HfMnRhIr [P-42m], on the lattice of HfMnRhFe
functional: PBEsol
total magnetic moment per atom: 1.14 μB per atom

CoIr$_2$W [I4/mmm, no. 139], all spins aligned parallel
functional: PBEsol
total magnetic moment per atom: 0.35 μB per atom